According to r2SCAN, NbTaC2 in Pm, monoclinic has an average distance from C to its 5 nearest neighbors of 2.201 angstrom.